Computed values

With r2SCAN, we obtain for Y$_{5}$P$_{4}$Se [Immm] a real relative permittivity (n² − k²) at 633 nm of 9.7 and an ε$_{2}$ at 633 nm of 5.7.

With r2SCAN, we obtain for Y$_{4}$GeSe$_{3}$ [Cmmm] a volume per atom of 24.5 A^3/atom.

Calculations on Sc2WFe3 [P63/mmc] with r2SCAN yield an ε″ (interband, 3 eV) of 17 and an ε″ (interband, 5 eV) of 9.1.

Calculations on Sr$_{2}$Au$_{3}$ZnGe$_{4}$ [P$\bar{4}$m2] with r2SCAN yield a shear elastic modulus of 24.6 GPa, a Young's modulus (Y) of 66.7 GPa, a Poisson's ratio ν of 0.36, a calculated density of 8.80 g/cm^3, a bulk modulus (K) of 77.1 GPa and an elastic anisotropy (universal index) of 0.21.

Calculations on Zr$_{4}$FeNiAs$_{2}$ [Pm] with r2SCAN yield an average QTAIM atomic volume of Zr of 15.2 Å^3, an average QTAIM atomic volume of Fe of 18.7 Å^3, an average QTAIM atomic volume of Ni of 18.5 Å^3 and an average QTAIM atomic volume of As of 22.5 Å^3.

Calculations on LiTaOsGe [F$\bar{4}$3m] with r2SCAN + SOC yield a valence-band spin splitting of 0.00 meV, a linear-in-k valence-band spin-splitting parameter of 0.11 eV Å, a conduction-band spin splitting Δ$_{c}$ of 6 meV and a conduction-band spin-splitting coefficient α of 0.22 eV Å.

With r2SCAN, we obtain for YCu$_{2}$Ga$_{3}$ [C2/m] a volume per atom of 16.6 A^3/atom.

Calculations on ScAlWO$_{6}$ [P$\bar{3}$1c] with r2SCAN yield an O 2p electron count per atom (filled states) of 5.0 and a band center ε_2p − E$_{VBM}$ of occupied O states of -2.36 eV.